Simulation summary

In3PS2 (P3m1)
functional: r2SCAN+rVV10, averaged at 300 K
average effective mass of holes: 0.31 m₀

rock-salt ZnO (Fm-3m)
functional: GGA-PBEsol
formation energy: -1.36 eV atom⁻¹
lab value: ZnO (wurtzite, P63mc): formation enthalpy -350.5 kJ/mol, or -1.816 eV/atom (298.15 K)

M'-type dysprosium tantalate
functional: r²SCAN
bulk modulus K: 165 GPa

CaAl₂S₄ (calcium thioaluminate) (#82)
functional: r2SCAN, for one domain at 0 K
absolute value of the piezoelectric charge constant d33 along the c axis: 0.0 pC/N

Cd3Te2Br2 (P-4m2)
functional: r2SCAN+rVV10
crystal density: 5.35 g/cc
energy relative to competing phases: 54 meV per atom
energy of cohesion: 2.40 eV atom⁻¹

ZrTi2O6 (Pbcn)
functional: r2SCAN with independent particles and HSE06's gap, where absorption reaches 1 per μm
threshold energy hν for an absorption coefficient of 1 per micron: 4.91 eV

delafossite LuAgO₂
functional: r²SCAN
V/N: 15.6 Å^3/atom

NaTi3N4 (R-3m)
functional: GGA-PBEsol
lowest principal resistivity ρ_min at room temperature (phonon scattering only): 144.78 μΩ-cm
ratio of the resistivity along the least conductive direction to that along the most conductive: 13.22
Ziman resistivity ρe-ph at T = 77 K: 21.20 μΩ-cm
phonon-limited TCR at room temperature: 0.414 % per K
Drude relaxation time at room temperature: 3.3 fs
PBEsol plasma energy: 2.68 eV

Ni₃ZnGaGe (#187)
functional: r²SCAN
crystal density: 7.70 g/cc
energy relative to competing phases: 23 meV per atom
DOS at the Fermi level: 0.46 per eV per atom

C15 YRh₂
functional: r²SCAN
intrinsic resistivity at 300 K: 24.6 μΩ-cm

Ba₅In₅Bi (#187)
functional: GGA-PBE
magnetic moment per atom: 0.00 μB per atom

LiCrTe₂ (#164)
functional: r2SCAN+rVV10
V/N: 23.1 Å^3/atom

Pb(OH)₂ (lead hydroxide) (#15)
functional: r²SCAN
ε_elec from r2SCAN: 4.05

CuCl (copper(I) chloride) (#138)
functional: HSE
calculated minimum direct band gap: 3.76 eV
lab value: CuCl (sphalerite, F-43m): band gap 3.4 eV (4.2 K, direct)

NaLaGeSe4 (I222)
functional: r2SCAN+rVV10
V/N: 26.6 Å^3/atom

LiMnBi (#129)
functional: r2SCAN+rVV10
highest hole effective mass in any crystal direction: 1.07 m₀
energy separation between the highest and second-highest valence bands at the VBM k-point: 0.05 eV
minimum interband spacing to the next-higher band over near-edge electron states: 0.00 eV
smallest separation ΔE_min to the next band for near-edge hole states: 0.00 eV

LaZnGeI (P-3m1)
functional: r2SCAN+D4
formation energy: -1.01 eV atom⁻¹

MgMoTe₂Cl₂ (#156)
functional: HSE06 with spin-orbit coupling
minimum direct gap minus fundamental gap from HSE06 with spin-orbit coupling: 0.00 eV
decrease in the HSE06 bandgap on including SOC: 0.22 eV

CuGaSeS (#24)
functional: strained cells' stresses (r2SCAN)
longitudinal modulus used as AMSET input: 124 GPa

LiOCN (lithium cyanate) (#160)
functional: r²SCAN
crystal density: 1.88 g/cc
energy relative to competing phases: 102 meV per atom

LuIn₅P₆S₂₄ (#5), without spin polarization
functional: r2SCAN+rVV10
bulk modulus K: 27 GPa

Cs₂KAsO₄ (#44)
functional: r²SCAN
V/N: 23.0 Å^3/atom

KGeSiH (P3m1)
functional: derived from G0W0 from r2SCAN (with r2SCAN's spin-orbit coupling added)
calculated absolute offset from 1.7 eV of the G₀W₀ energy gap Eg including spin-orbit interaction: 0.14 eV

CaPd2Au (P4/mmm)
functional: r²SCAN
intrinsic resistivity at 300 K: 6.2 μΩ-cm